Computed values

Formula; Symmetry; Functional; ΔE_f [eV atom⁻¹]
Cs3LiPb4; P-4m2; r²SCAN; -0.36
PtRh2O4; P2/m; r²SCAN; -0.73